Calculated properties

DD-r2SCAN + one-dimensional multiphonon theory with HSE06 coupling run on w-aluminum nitride, Ir substituting for Al, spin magnetic moments of 2 and 1 μB in charge states -2 and -3, respectively, metastable in charge state -3 (remark: the carrier changes its orbital on the way; from an extrapolated curve; depends on where the coupling is taken; such values missed their lab check badly, and real capture can be far faster) finished: direct multiphonon-emission cross section for conduction-band electron capture at room temperature, q = -2 = 1.2e-18 cm²
r2SCAN + one-dimensional multiphonon theory with HSE06 coupling run on α-gallium(III) nitride, Zn substituting for Ga complexed with Li substituting for Ga, spin-polarized, total moment 1 μB at charge state -2 and 0 μB at charge state -3 (remark: the pair isn't bound at some charges; other routes probably dominate; depends on where the coupling is taken; such values missed their lab check badly, and real capture can be far faster) finished: direct multiphonon-emission cross section for conduction-band electron capture at room temperature, q = -2 = 4.3e-20 cm²
HISS + one-dimensional multiphonon theory with HSE06 coupling run on diamond cubic Si (space group Fd-3m), Au on Si's site next to interstitial Na, net spin 1 μB at charge +1 and 0 μB at charge 0 (remark: the spin is unsure; from an extrapolated curve; such values missed their lab check badly, and real capture can be far faster) finished: direct multiphonon hole capture cross-section at room temperature, charge state 0 = 1e-15 cm²
r2SCAN + one-dimensional multiphonon theory with HSE06 coupling run on HZO (space group Pc, no. 7), zirconium–oxygen divacancy, O site, 2 Hf + 1 Zr neighbours at a mean 2.11 Å, net moment 1 μB at charge +1 and 0 μB at charge 0, metastable form at charge 0 (remark: other routes probably dominate; such values missed their lab check badly, and real capture can be far faster) finished: direct multiphonon-emission cross section for conduction-band electron capture at room temperature, q = +1 = 1.8e-23 cm²
DD-r2SCAN + one-dimensional multiphonon theory with HSE06 coupling run on theta-aluminum oxide, Mg substituting for Al, at the Al site with 6 O neighbors (average distance 1.93 Å), spin moment 1 μB in the 0 charge state and 0 μB in the -1 charge state (remark: from an extrapolated curve; near or past the s-wave limit, so it only shows fast capture; such values missed their lab check badly, and real capture can be far faster) finished: direct multiphonon hole capture cross-section at room temperature, charge state -1 = 9.3e-12 cm²
r2SCAN + one-dimensional multiphonon theory with HSE06 coupling run on hexagonal La2O3 (space group P-3m1), C on O's site, net spin 0 μB at charge +6 and 1 μB at charge +5, in a metastable form at charge +5 (remark: it has rearranged away from the named sites; one charge is never the lowest (negative U); an unsure charge correction; one vibration describes it poorly; from an extrapolated curve; other routes probably dominate; such values missed their lab check badly, and real capture can be far faster) finished: direct multiphonon-emission cross section for conduction-band electron capture at room temperature, q = +6 = 1.1e-16 cm²
HISS + one-dimensional multiphonon theory with HSE06 coupling run on o-hafnia (space group Pca2_1, no. 29), La substituting for Hf, spin-polarized, total moment 1 μB at charge state 0 and 0 μB at charge state -1 (remark: the same atoms are lower as another defect; near or past the s-wave limit, so it only shows fast capture; such values missed their lab check badly, and real capture can be far faster) finished: direct multiphonon hole capture cross-section at room temperature, charge state -1 = 3.1e-13 cm²
DD-r2SCAN + one-dimensional multiphonon theory with HSE06 coupling run on zinc-blende GaAs (space group F-43m), Ga on As's site next to a vacancy of As, net spin 1 μB at charge 0 and 0 μB at charge -1, in a metastable form at charge -1 (remark: from an extrapolated curve; other routes probably dominate; such values missed their lab check badly, and real capture can be far faster) finished: direct multiphonon hole capture cross-section at room temperature, charge state -1 = 1.7e-16 cm²
HISS + one-dimensional multiphonon theory with HSE06 coupling run on beta-gallium(III) oxide (space group C2/m, no. 12), vacancy on the O sublattice complexed with C substituting for O, first O site 3-coordinate by Ga, mean 1.91 Å, second O site 4-coordinate by Ga, mean 2.01 Å, spin-only moments 1 μB (charge +1) and 0 μB (charge 0), charge 0 in a higher-lying local minimum (remark: one charge is never the lowest (negative U); other routes probably dominate; such values missed their lab check badly, and real capture can be far faster) finished: direct multiphonon-emission cross section for conduction-band electron capture at room temperature, q = +1 = 1.2e-15 cm²
HSE06 + one-dimensional multiphonon theory run on rutile titania (space group P4_2/mnm, no. 136), vacancy on the Ti sublattice, spin-polarized, total moment 2 μB at charge state 0 and 1 μB at charge state -1 (remark: one charge is never the lowest (negative U); one vibration describes it poorly; depends on the cell's size; from an extrapolated curve; other routes probably dominate; such values missed their lab check badly, and real capture can be far faster) finished: direct multiphonon-emission cross section for conduction-band electron capture at room temperature, q = 0 = 2.2e-18 cm², direct multiphonon-emission cross section for conduction-band electron capture at 150 K, q = 0 = 1.7e-18 cm², direct multiphonon-emission cross section for conduction-band electron capture at 450 K, q = 0 = 2.4e-18 cm², electron capture coefficient C_n at room temperature by direct multiphonon capture, initial charge state 0 = 2.8e-11 cm³/s, activation energy of the electron capture cross-section near 300 K, charge state 0 = 0.01 eV
DD-r2SCAN + one-dimensional multiphonon theory with HSE06 coupling run on 4H-silicon carbide, vanadium substituting for Si complexed with Ga substituting for Si, at the h site of Si and the k site of Si, spin moment 1 μB in charge state -1 and 2 μB in charge state -2 (remark: the pair isn't bound at some charges; such values missed their lab check badly, and real capture can be far faster) finished: direct multiphonon-emission cross section for conduction-band electron capture at room temperature, q = -1 = 6.5e-19 cm²
HISS + one-dimensional multiphonon theory with HSE06 coupling run on beta-silicon nitride, Si-on-N antisite complexed with Mg substituting for Si, N site surrounded by 3 Si atoms averaging 1.73 Å away, m_tot(q = +2) = 1 μB, m_tot(q = +1) = 0 μB, q = +2 not in its ground-state configuration (remark: depends on where the coupling is taken; such values missed their lab check badly, and real capture can be far faster) finished: direct multiphonon hole capture cross-section at room temperature, charge state +1 = 1.9e-20 cm²
DD-r2SCAN + one-dimensional multiphonon theory with HSE06 coupling run on monoclinic zirconium dioxide (space group P2_1/c, no. 14), Cu substituting for Zr, spin-polarized, total moment 1 μB at charge state 0 and 0 μB at charge state -1 (remark: the spin is unsure; a lower electronic state was found; the host also self-traps holes; from an extrapolated curve; near or past the s-wave limit, so it only shows fast capture; such values missed their lab check badly, and real capture can be far faster) finished: direct multiphonon hole capture cross-section at room temperature, charge state -1 = 3.4e-14 cm²
DD-r2SCAN + one-dimensional multiphonon theory with HSE06 coupling run on rutile SnO2 (space group P42/mnm), Fe on Sn's site, net spin 3 μB at charge +1 and 4 μB at charge 0 (remark: from an extrapolated curve; other routes probably dominate; such values missed their lab check badly, and real capture can be far faster) finished: direct multiphonon hole capture cross-section at room temperature, charge state 0 = 1.4e-17 cm²
DD-r2SCAN + one-dimensional multiphonon theory with HSE06 coupling run on magnesia (space group Fm-3m, no. 225), Ag substituting for Mg, spin-polarized, total moment 1 μB at charge state +2 and 2 μB at charge state +1 (remark: the carrier changes its orbital on the way; from an extrapolated curve; other routes probably dominate; depends on where the coupling is taken; such values missed their lab check badly, and real capture can be far faster) finished: direct multiphonon hole capture cross-section at room temperature, charge state +1 = 3.5e-21 cm²
r2SCAN + one-dimensional multiphonon theory with HSE06 coupling run on tetragonal SrTiO3 (space group I4/mcm), Hg on Ti's site, net spin 1 μB at charge +1 and 0 μB at charge 0, in a metastable form at charge +1 (remark: one charge is never the lowest (negative U); depends on the cell's size; may include a distortion of the host itself; other routes probably dominate; such values missed their lab check badly, and real capture can be far faster) finished: direct multiphonon-emission cross section for conduction-band electron capture at room temperature, q = +1 = 2.8e-16 cm²
r2SCAN + one-dimensional multiphonon theory with HSE06 coupling run on zinc-blende ZnSe (space group F-43m, no. 216), vacancy on the Zn sublattice, spin-polarized, total moment 1 μB at charge state +1 and 0 μB at charge state 0 (remark: the same atoms are lower as another defect; the spin is unsure; one charge would lose its carrier to a band; depends on the cell's size; such values missed their lab check badly, and real capture can be far faster) finished: direct multiphonon hole capture cross-section at room temperature, charge state 0 = 2.3e-15 cm²
HISS + one-dimensional multiphonon theory with HSE06 coupling run on zincite (zinc(II) oxide), Fe substituting for Zn, spin-polarized, total moment 5 μB at charge state +1 and 4 μB at charge state 0 (remark: other routes probably dominate; such values missed their lab check badly, and real capture can be far faster) finished: direct multiphonon-emission cross section for conduction-band electron capture at room temperature, q = +1 = 1.2e-16 cm², direct multiphonon hole capture cross-section at room temperature, charge state 0 = 6.8e-23 cm²
HSE06 + one-dimensional multiphonon theory run on bixbyite indium(III) oxide, vacancy on the In sublattice complexed with Zn substituting for In, In sites: CN = 6 to O, d_avg = 2.18 Å, and CN = 6 to O, d_avg = 2.19 Å, M = 4 μB (q = +2), 3 μB (q = +1) (remark: the same atoms are lower as another defect; the spin is unsure; from an extrapolated curve; other routes probably dominate; such values missed their lab check badly, and real capture can be far faster) finished: direct multiphonon-emission cross section for conduction-band electron capture at room temperature, q = +2 = 2.1e-17 cm², direct multiphonon-emission cross section for conduction-band electron capture at 150 K, q = +2 = 2.8e-18 cm², direct multiphonon-emission cross section for conduction-band electron capture at 450 K, q = +2 = 9.2e-17 cm², electron capture coefficient C_n at room temperature by direct multiphonon capture, initial charge state +2 = 5.3e-10 cm³/s, activation energy of the electron capture cross-section near 300 K, charge state +2 = 0.09 eV
HISS + one-dimensional multiphonon theory with HSE06 coupling run on zinc-blende GeSi, H interstitial defect complexed with a vacancy on the Ge sublattice, ordered compound, not a random alloy, M_tot(q = -1) = 0 μB, M_tot(q = -2) = 1 μB (remark: the same atoms are lower as another defect; the spin is unsure; a lower electronic state was found; such values missed their lab check badly, and real capture can be far faster) finished: direct multiphonon-emission cross section for conduction-band electron capture at room temperature, q = -1 = 5.5e-16 cm²
r2SCAN + one-dimensional multiphonon theory with HSE06 coupling run on zinc-blende indium(III) phosphide, As substituting for In, spin-polarized, total moment 1 μB at charge state +1 and 0 μB at charge state 0 (remark: other routes probably dominate; such values missed their lab check badly, and real capture can be far faster) finished: direct multiphonon hole capture cross-section at room temperature, charge state 0 = 1.6e-21 cm²
DD-r2SCAN + one-dimensional multiphonon theory with HSE06 coupling run on IGZO (space group P2/m, no. 10), Li substituting for Zn complexed with Al substituting for Zn, cation-ordered cell, M = 1 μB at charge +1, M = 0 μB at charge 0 (remark: other routes probably dominate; such values missed their lab check badly, and real capture can be far faster) finished: direct multiphonon-emission cross section for conduction-band electron capture at room temperature, q = +1 = 1.4e-22 cm²
HISS + one-dimensional multiphonon theory with HSE06 coupling run on rhombohedral perovskite LAO, Cu substituting for Al, spin-polarized, total moment 1 μB at charge state +1 and 2 μB at charge state 0 (remark: such values missed their lab check badly, and real capture can be far faster) finished: direct multiphonon hole capture cross-section at room temperature, charge state 0 = 1.4e-16 cm²